DFT results

Task: estimate the PET-OMat-S (machine-learned potential) result for Au₂AgSn₂ (P3m1, #156).
Answer: polycrystalline shear modulus in the Voigt-Reuss-Hill approximation 3.42 GPa, isotropic Young's modulus in the Voigt–Reuss–Hill (VRH) scheme 10.08 GPa, c11 73.28 GPa, c12 63.61 GPa, c13 58.50 GPa and c33 66.89 GPa

Task: estimate the PET-OMat-S (machine-learned potential) result for CdZnPb₂As₄ (I-4, #82).
Answer: polycrystalline shear modulus in the Voigt-Reuss-Hill approximation 19.90 GPa, isotropic Young's modulus in the Voigt–Reuss–Hill (VRH) scheme 51.92 GPa, c11 58.95 GPa, c12 35.78 GPa, c13 36.30 GPa and c33 64.12 GPa

Task: estimate the PET-OMAD-S (machine-learned potential) result for CaAuPtGe₂ (I-4m2, #119).
Answer: polycrystalline shear modulus in the Voigt-Reuss-Hill approximation 16.90 GPa, isotropic Young's modulus in the Voigt–Reuss–Hill (VRH) scheme 47.88 GPa, c11 141.0 GPa, c12 53.37 GPa, c13 81.25 GPa and c33 158.0 GPa

Task: estimate the SevenNet-0 (machine-learned potential) result for Ba₂La₂O₂SeS₂ (C2/m, #12).
Answer: polycrystalline shear modulus in the Voigt-Reuss-Hill approximation 18.77 GPa, isotropic Young's modulus in the Voigt–Reuss–Hill (VRH) scheme 47.84 GPa, highest zone-center phonon frequency of the computed cell 509.4 cm⁻¹, excess enthalpy over a mechanical mixture of C2/m Ba₂La₂O₂S₃ and C2/m Ba₂La₂O₂Se₃ 14.76 meV per atom, polycrystalline Poisson's ratio ν (Hill average) 0.274 and polycrystalline P-wave velocity 3.521 km s⁻¹

Q: What does MACE-MPA-0 (machine-learned potential) give for Ti₄TaRu₃Al₂ (P4mm, #99)?
A: The polycrystalline shear modulus in the Voigt-Reuss-Hill approximation is 60.31 GPa, the isotropic Young's modulus in the Voigt–Reuss–Hill (VRH) scheme is 160.1 GPa, the c11 is 271.5 GPa, the c12 is 112.9 GPa, the c13 is 130.3 GPa and the c33 is 154.3 GPa.

Q: What does PET-OMat-S (machine-learned potential) give for MgCuGa (P-62m)?
A: The polycrystalline shear modulus in the Voigt-Reuss-Hill approximation is 24.84 GPa, the isotropic Young's modulus in the Voigt–Reuss–Hill (VRH) scheme is 66.88 GPa, the c11 is 101.4 GPa, the c12 is 54.45 GPa, the c13 is 62.47 GPa and the c33 is 90.80 GPa.

Task: estimate the PET-OMat-S (machine-learned potential) result for CdSb₂ (Pna2₁, #33).
Answer: polycrystalline shear modulus in the Voigt-Reuss-Hill approximation 14.26 GPa, isotropic Young's modulus in the Voigt–Reuss–Hill (VRH) scheme 36.95 GPa, highest zone-center phonon frequency of the computed cell 167.9 cm⁻¹, polycrystalline Poisson's ratio ν (Hill average) 0.296, polycrystalline P-wave velocity 3.058 km s⁻¹ and S-wave velocity of the polycrystalline material 1.647 km s⁻¹

Task: estimate the PET-OMAD-S (machine-learned potential) result for Pb4CdSe5 (R-3m).
Answer: polycrystalline shear modulus in the Voigt-Reuss-Hill approximation 19.67 GPa, isotropic Young's modulus in the Voigt–Reuss–Hill (VRH) scheme 52.31 GPa, c11 72.97 GPa, c12 36.59 GPa, c13 42.94 GPa and c33 69.67 GPa

Task: estimate the MACE-MPA-0 (machine-learned potential) result for In₂SiGeO₇ (Imma, #74).
Answer: polycrystalline shear modulus in the Voigt-Reuss-Hill approximation 79.61 GPa, isotropic Young's modulus in the Voigt–Reuss–Hill (VRH) scheme 211.1 GPa, highest zone-center phonon frequency of the computed cell 811.6 cm⁻¹, polycrystalline Poisson's ratio ν (Hill average) 0.326, polycrystalline P-wave velocity 6.929 km s⁻¹ and S-wave velocity of the polycrystalline material 3.520 km s⁻¹

Q: What does PBEsol give for LaRhF₆ (R-3, #148)?
A: The polycrystalline shear modulus in the Voigt-Reuss-Hill approximation is 11.53 GPa, the isotropic Young's modulus in the Voigt–Reuss–Hill (VRH) scheme is 22.68 GPa, the c11 is 18.13 GPa, the c12 is -8.43 GPa and the c13 is 8.53 GPa.

Task: estimate the PET-OMat-S (machine-learned potential) result for ScAgCuIn (F-43m).
Answer: polycrystalline shear modulus in the Voigt-Reuss-Hill approximation 31.24 GPa, isotropic Young's modulus in the Voigt–Reuss–Hill (VRH) scheme 83.95 GPa, c11 106.5 GPa, c12 80.91 GPa, c44 55.94 GPa and polycrystalline Poisson's ratio ν (Hill average) 0.344

Q: What does EAM (force field) give for MgZrCo4 (F-43m)?
A: The polycrystalline shear modulus in the Voigt-Reuss-Hill approximation is 59.59 GPa, the isotropic Young's modulus in the Voigt–Reuss–Hill (VRH) scheme is 158.8 GPa, the c11 is 220.7 GPa, the c12 is 126.5 GPa, the c44 is 69.75 GPa and the polycrystalline Poisson's ratio ν (Hill average) is 0.332.